Calculated properties

an As vacancy near the interface of Al2O3 on In0.5Ga0.5As(110), 3.1 Å into the In0.5Ga0.5As from interface 1, the upper (110) face of In0.5Ga0.5As against Al2O3, at a site bonded to 2 Ga + 2 In by HSE06 (remark: one site in one model; a metastable level; this method missed its lab check) → transition level above valence band of In0.5Ga0.5As (+3/+2) 0.01 eV, transition level below conduction band of In0.5Ga0.5As (+3/+2) 0.51 eV, transition level above valence band of amorphous Al2O3 (+3/+2) 4.09 eV, transition level below conduction band of amorphous Al2O3 (+3/+2) 1.35 eV
elementary step CH₃CH₂I(ads) → CH₂CH₂I(ads) + H(ads) on Mo(110) at a toluene precoverage of 1.1 nm⁻², slab cell with a surface area of 1.75 nm² by optB88-vdW//rev-vdW-DF2 (remark: the same calculation in rev-vdW-DF2 missed its lab check on clean surfaces' barriers; the path may rise further; any barrier to entering the layer is left out; only an estimate, as no saddle converged; further bonds break past the saddle; the top lies below the separated reactants or products) → energy of the transition state relative to the gas-phase reactant -1.17 eV
surface reaction ScBr₃(ads) → ScBr₂(ads) + Br(ads) on Al/Sc-terminated Al₃Sc(111) initially covered with CH₃CH(CH₂)CH₃ at 3.4 per nm², slab cell with a surface area of 1.16 nm² by RPBE//rev-vdW-DF2 (remark: the barrier may be too high, as the path starts above the reactants' lowest state; the saddle has no imaginary mode on a rigid slab; the layer rearranges into a higher form than its reference, and a lower one may exist) → energy of the transition state less that on the clean surface, both relative to the gas 2.82 eV
amorphous In-Ga oxide (In:Ga = 2:1), O atom (neighbours Ga at 1.91 Å (which has 4 O), Ga at 1.92 Å (4 O), In at 2.24 Å (6 O), In at 2.26 Å (6 O)), defect-free, quenched sample 1, 1 eV broadening, energy scale calibrated to ZnO's measured peak by r²SCAN with a full core hole (remark: such values missed their lab check; a learned potential made the glass) → onset of the O K-edge absorption (where the cross-section reaches 0.25 Mb) 532.88 eV, centroid of the O K-edge absorption (over 528 to 548 eV) 538.57 eV, peak energy of the O K-edge absorption (1st of 3 peaks) 534.4 eV, peak energy of the O K-edge absorption (2nd of 3 peaks) 536.7 eV, peak energy of the O K-edge absorption (3rd of 3 peaks) 545.8 eV
CH₃CH(CH₂)NCHCHNCH(CH₃)CH₃(ads) → CH₃CH(CH₃)NCHCHNC(CH₂)CH₃(ads) + H(ads) on Al-terminated NiAl(100) by RPBE//rev-vdW-DF2 → activation barrier from the adsorbed reactant 0.89 eV
P63mc phase of ZnO incorporating 1.2×10²¹ P atoms per cm³ in place of 2.78% of its Zn atoms, dopants neutral and periodically arranged, cell fixed at undoped r2SCAN, Wyckoff site symmetry m, no SOC by HSE06 on r²SCAN geometries (remark: not checked against measurements; another form is close in energy, and other methods may prefer it) → calculated mean energy of the impurity band in the gap (above the valence band edge) 0.74 eV, calculated bottom of the impurity band in the gap (above the valence band edge) 0.55 eV, calculated top of the impurity band in the gap (above the valence band edge) 0.84 eV, filling of the impurity band in the gap 100 %, share on P of the impurity band in the gap 24 %, share on P's neighbors of the impurity band in the gap 56 %
Ge(111), with one H on each top Ge atom, etch step (*Ge)3GeH + Br2(g) → (*Ge)2GeHBr + *GeBr (Br2 breaking the Ge-Ge back bond), 1.25 nm² cell by r²SCAN+rVV10 (remark: a ligand bridges two atoms, which the equation doesn't show; other bonds change too) → zero-point correction to the reaction energy (from the separated reactants to the product) 0.02 eV
CH₂CH₂OH coadsorbed with EtCp on Rh(111) (EtCp preadsorbed at 1.9 nm⁻²), slab cell with a surface area of 1.57 nm² by r²SCAN+rVV10//rev-vdW-DF2 (remark: the same calculation in rev-vdW-DF2 missed its lab check on clean surfaces; the slab's lower magnetic state isn't used) → formation energy (against CH4(g), H2O(g) and H2(g)) 1.65 eV
zincblende boron nitride, Ca-for-B substitution by r²SCAN with HSE06 band edges (remark: a further charge may be stable; this method missed its lab check) → highest stable charge 1 e, lowest stable charge -1 e
aqueous conversion of [TaO(C2H3O2)2(OH)2(H2O)]⁻ (distorted octahedral, singlet, ligand bound by 2 carboxyl O) to [Ta(C2H3O2)2(OH)4]⁻ (octahedral, singlet, ligand bound by 2 carboxyl O), balanced by liquid water; ligand, in any protonation state: acetate by PBE0-D3(BJ)/SMD//B3LYP-D4 with no outer waters (remark: not checked against measurements) → standard Gibbs energy change at 25 °C 1.1 kJ/mol
4H-carborundum, vanadium-for-Si substitution next to a native C interstitial, 4H polytype, charge +2, spin 1/2, on the quasi-cubic site of Si, about Cs symmetry, nucleus: Si with 4 C at 1.87 to 1.88 Å, 3.27 Å from the atom with the most spin, mean of 2 alike by HSE06 (remark: the isotropic part lacks core polarization) → principal ²⁹Si hyperfine value (smallest in size) -18.4 MHz, principal ²⁹Si hyperfine value (middle in size) -18.5 MHz, principal ²⁹Si hyperfine value (largest in size) -24.0 MHz
Ga-Zn-O in the amorphous phase (Ga:Zn at. ratio 1:5), Zn atom (bonded to 4 O at 1.93 to 2.01 Å), non-defective cell, melt-quench realization 7 by r²SCAN with semicore states (remark: such values missed their lab check; a learned potential made the glass) → quadrupole coupling C_Q of ⁶⁷Zn 27.6 MHz
O vacancy at the 180° domain boundary on the (010) plane in polar Pca2₁ HfO₂, with the tetragonal pattern kept and the polar layers in register, at -2% biaxial strain across the polar axis, charge 0, defect at (0.25, 0.75, 0.25) of the non-polar parent's cell, 3-fold O site, one defect per 52 Å² of wall, wall moving with oxygen staying in its cation tetrahedron by LDA on r²SCAN+rVV10 geometries (remark: not checked against measurements; may be far too low, as this method favours a form midway through the step) → barrier for the wall to step through the defect (easier direction) 0.027 eV, barrier for the wall to step through the defect (harder direction) 0.028 eV, barrier for the same area of wall without the defect 0.064 eV
In₂O₃(111) (bixbyite, Ia-3, fluorinated surface, 3.4 F/nm²), ligand transfer F* + Al(CH3)3 → CH3* + AlF(CH3)2, which hands CH3 to a top In atom (originally bonded to 3 O and 3 F), 1.78 nm² slab cell by rev-vdW-DF2//r²SCAN+rVV10 (remark: not checked against measurements; the reagent may bind far more strongly at the surface's O) → adsorption energy before reaction (negative if bound) -1.34 eV
ligand redistribution InH(CH₃)₂(g) + AlH₃(g) → InH₂(CH₃)(g) + AlH₂(CH₃)(g) by PW6B95-D3(BJ)//ωB97X-D3(BJ) (remark: not checked against measurements) → reaction enthalpy at 298 K -24.3 kJ/mol
SiO₂(101) (α-cristobalite, 4.9 single silanols/nm²), reaction O-WF5* + glycol → O-WF4(OCH2CH2OH)* + HF (co-reactant's ligand exchange; following O-H* + WF6 → O-WF5* + HF; the grafted W is bonded to one O of the surface), A_cell = 1.63 nm² by RPBE//r²SCAN+rVV10 (remark: not checked against measurements) → adsorption energy before reaction (negative if bound) -0.43 eV, reaction energy (from the separated reactants to the separated products) 0.00 eV, reaction energy (from the separated reactants to the separated products, at the best site found) -0.08 eV, reaction energy (from the separated reactants to the adsorbed products, before desorption) -0.21 eV, desorption energy of the gaseous product 0.21 eV
amorphous mixed oxide of indium, gallium and zinc in the atomic proportions 1:4:1, O atom (neighbours Ga at 1.91 Å (which has 4 O), Zn at 1.98 Å (4 O), In at 2.12 Å (6 O), In at 2.24 Å (5 O)), non-defective cell, melt-quench realization 7, spectrum broadened by 1 eV, photon energies calibrated using the experimental ZnO peak by LAK with a full core hole on r²SCAN geometries (remark: such values missed their lab check; a learned potential made the glass) → onset of the O K-edge absorption (where the cross-section reaches 0.25 Mb) 532.67 eV, centroid of the O K-edge absorption (over 528 to 548 eV) 538.53 eV, peak energy of the O K-edge absorption (1st of 2 peaks) 534.1 eV, peak energy of the O K-edge absorption (2nd of 2 peaks) 538.1 eV
the asymmetric 43° grain boundary (-5 -3 4)/(0 -1 3) in θ-CuAl2 by r²SCAN → excess volume per area 0.04 Å
magnesium monoxide (MgO), Ti-for-Mg substitution next to a vacant Mg site, charge +1, spin 1/2, about Cs symmetry, nucleus: Ti with 6 O at 1.87 to 2.11 Å, part of the defect, 4.57 Å from the atom with the most spin by PBEsol on HSE06 geometries (remark: transition-metal guests' couplings missed their lab check; HSE06, which gave the structure, may spread the hole too far) → isotropic ⁴⁷Ti hyperfine coupling a 0.01 MHz, axial ⁴⁷Ti hyperfine coupling b (A∥ = a + 2b) -0.04 MHz
diffusion of Cl in the plane of the coincidence interface of Cu(111) with Si-terminated 3C-SiC(111), 13:9 coincidence cell, rotation angle 13.9°, SiC strained by -1.4% and -1.4% by RPBE (remark: the same calculation in r2SCAN missed its lab check; an idealized interface) → activation energy including any defect formation (along [-101]) 2.36 eV, activation energy including any defect formation (along [1-21]) 2.36 eV, activation energy in the easiest direction minus the bulk's 1.12 eV, activation energy in the easiest direction minus the bulk's, plus the segregation energy -0.35 eV
Ru(0001) surface with a 1/4 ML p(2×2) oxygen adlayer in hcp hollow sites, O atom (bonded to S) of intact adsorbed SO2, surface coverage 0.99 nm⁻² by RPBE ΔSCF on r²SCAN+rVV10 geometries (remark: not checked against measurements) → core-level O 1s binding-energy shift (relative to O bonded to S in gaseous SO2, after adding the adsorbate-free surface's work function) -4.61 eV
β-Si₃N₄(0001) (NH₂: 6.0 nm⁻², NH: 6.0 nm⁻²), etch step (*N)2(*NH)Ge(NH2) + HF(g) + H2O(g) → (*N)2(*NH)GeF + H2O(g) + NH3(g) (HF replacing NH2, with H2O as the proton's relay; Ge in place of the reacting Si atom), A_cell = 1.50 nm² by HSE06-D3(BJ)//r²SCAN+rVV10 with a CCSD(T) cluster correction (remark: r2SCAN+rVV10 missed its lab check on barriers) → activation barrier (from the adsorbed state) 1.12 eV
surface-fluorinated monoclinic ZrO₂(-111) (F coverage: 18.0 atoms/nm²), ligand transfer F* + TiCl4 → Cl* + TiFCl3, which hands Cl to a top Zr atom (originally bonded to 5 F and 3 O; already with 1 Cl in place of as many F), 1.33 nm² slab cell by r²SCAN+rVV10 (remark: not checked against measurements; the starting surface has a lower form; the surface is metastable, as it has a lower form) → adsorption energy before reaction (negative if bound) -0.50 eV, reaction energy (from the separated reactants to the adsorbed products, before desorption) -0.31 eV
rock salt-type GaN:Ca,Sn (12.5% Ca, 12.5% Sn, relative to all cations), zero stress, one Ga₃₆Ca₆Sn₆N₄₈ special quasirandom structure (SQS) by HSE06 on r²SCAN+rVV10 geometries (remark: the same calculation in r2SCAN+rVV10 missed its lab check) → energy relative to the wurtzite phase 624.5 meV per formula unit